DFT results

formula & space group & case & method & remark & result \\
\hline
SnV₂TaS₈ & P2/m, #10 & indium-on-vanadium substitution (site 2 of 2), substitution level 1/4 & r2SCAN+D3(BJ) & - & ΔE_sub 1.79 eV \\
Ag6Al & R-3 & (0001) surface, 9.3 Å film & hybrid DFT (HSE06) & doubtful: it includes the strain energy of another functional's geometry & surface energy γ 0.85 J/m² \\